Simulation summary

At the r2SCAN level, Co1 Cu1 Pt1 [#129] shows a Co atomic magnetic moment μ(Co) of 2.10 Bohr magnetons and a Pt atomic magnetic moment μ(Pt) of 0.21 Bohr magnetons.

At the r²SCAN+U level, KLaFeAmO6 [F-43m] shows a Fe atomic magnetic moment μ(Fe) of 3.85 Bohr magnetons and an Am atomic magnetic moment μ(Am) of 4.11 Bohr magnetons.

According to r²SCAN+U, Br6 Cs1 Mg1 U1 [#163] has a U atomic magnetic moment μ(U) of 2.79 Bohr magnetons.

At the r²SCAN+rVV10 level, Ag2 Cl8 In1 Pb1 [#10] shows an Ag atomic magnetic moment μ(Ag) of 0.19 Bohr magnetons.

According to r2SCAN, Cu1 Ni2 Rh1 [#123] has a Ni atomic magnetic moment μ(Ni) of 0.76 Bohr magnetons and a Rh atomic magnetic moment μ(Rh) of 0.91 Bohr magnetons.

According to r2SCAN, Ba7Ag(BO3)6 [P-1] has an Ag atomic magnetic moment μ(Ag) of 0.11 Bohr magnetons.

According to r²SCAN+U, Mn1 O7 P2 [#176] has a Mn atomic magnetic moment μ(Mn) of 2.58 Bohr magnetons.

At the r2SCAN level, Cu1 Ni1 Pd1 Pt1 [#99] shows a Ni atomic magnetic moment μ(Ni) of 1.07 Bohr magnetons, a Pd atomic magnetic moment μ(Pd) of 0.25 Bohr magnetons, a Pt atomic magnetic moment μ(Pt) of 0.28 Bohr magnetons and a Cu atomic magnetic moment μ(Cu) of 0.04 Bohr magnetons.

According to r2SCAN, Ni1 Rh3 Zn2 [#65] has a Ni atomic magnetic moment μ(Ni) of 1.19 Bohr magnetons.

At the r²SCAN+rVV10 level, C9H12Cl2CuN4 [P-1] shows a Cu atomic magnetic moment μ(Cu) of 0.61 Bohr magnetons.

At the r2SCAN level, Fe2 Ni5 Rh1 [#55] shows a Fe atomic magnetic moment μ(Fe) of 3.21 Bohr magnetons and a Rh atomic magnetic moment μ(Rh) of 0.71 Bohr magnetons.

According to r2SCAN, Li2TcO4 [I-42d] has a Tc atomic magnetic moment μ(Tc) of 0.41 Bohr magnetons and an O atomic magnetic moment μ(O) of 0.06 Bohr magnetons.

According to r2SCAN, In2 K2 O6 Ru1 [#12] has a Ru atomic magnetic moment μ(Ru) of 1.21 Bohr magnetons.

According to r2SCAN, C1 Ca1 Cl2 Eu1 N2 [#8] has a Eu atomic magnetic moment μ(Eu) of 6.77 Bohr magnetons.

At the r2SCAN level, Mn1 Se8 Ti4 [#12] shows a Mn atomic magnetic moment μ(Mn) of 4.18 Bohr magnetons.

According to r2SCAN, Co7 Fe1 Rh2 [#2] has a Fe atomic magnetic moment μ(Fe) of 3.05 Bohr magnetons and a Rh atomic magnetic moment μ(Rh) of 0.83 Bohr magnetons.

According to r2SCAN, Sr2YTcO6 [P21/c] has a Tc atomic magnetic moment μ(Tc) of 1.11 Bohr magnetons.

According to r2SCAN, Mg2ZnRuO6 [R3] has a Ru atomic magnetic moment μ(Ru) of 1.08 Bohr magnetons.

According to r²SCAN+rVV10, As1 Ba4 Se3 [#221] has an As atomic magnetic moment μ(As) of 0.63 Bohr magnetons.

At the r2SCAN level, Eu1 Rh6 Si4 [#187] shows a Eu atomic magnetic moment μ(Eu) of 6.63 Bohr magnetons.

According to r2SCAN, As2 Cr3 V3 [#155] has a V atomic magnetic moment μ(V) of -0.41 Bohr magnetons and a Cr atomic magnetic moment μ(Cr) of 0.78 Bohr magnetons.

At the r²SCAN+U+rVV10 level, Cl6 H1 Tl2 V1 [#14] shows a V atomic magnetic moment μ(V) of 1.76 Bohr magnetons.

At the r2SCAN level, Al3 Am1 Ca1 O7 [#4] shows an Am atomic magnetic moment μ(Am) of 5.48 Bohr magnetons.

At the r²SCAN+rVV10 level, Pa1 S6 Tl2 Y2 [#12] shows a Pa atomic magnetic moment μ(Pa) of 0.90 Bohr magnetons.

According to r2SCAN, YSc3Ru2 [P4/mmm] has an Y atomic magnetic moment μ(Y) of 0.09 Bohr magnetons.

At the r2SCAN level, Mn2TaAl [P4/mmm] shows a Mn atomic magnetic moment μ(Mn) of 2.80 Bohr magnetons, a Ta atomic magnetic moment μ(Ta) of -0.81 Bohr magnetons and an Al atomic magnetic moment μ(Al) of -0.11 Bohr magnetons.

At the r2SCAN level, Cs2RaZn3F12 [R-3m] shows a Zn atomic magnetic moment μ(Zn) of 0.22 Bohr magnetons.

At the r2SCAN level, N4 Pu1 Sr2 Zr1 [#10] shows a Pu atomic magnetic moment μ(Pu) of 3.68 Bohr magnetons.

According to r²SCAN+U, Ag2CuF4 [Cmmm] has a Cu atomic magnetic moment μ(Cu) of 0.80 Bohr magnetons.

At the r2SCAN level, Pd3 Rh2 Ti4 [#12] shows a Rh atomic magnetic moment μ(Rh) of -0.05 Bohr magnetons.

At the r2SCAN level, Fe3 Ir1 Sc2 [#166] shows a Sc atomic magnetic moment μ(Sc) of -0.53 Bohr magnetons, a Fe atomic magnetic moment μ(Fe) of 2.75 Bohr magnetons and an Ir atomic magnetic moment μ(Ir) of 0.50 Bohr magnetons.

According to r²SCAN+rVV10, Rb2 S6 Sc1 U2 [#12] has a Sc atomic magnetic moment μ(Sc) of 0.06 Bohr magnetons and a U atomic magnetic moment μ(U) of 2.22 Bohr magnetons.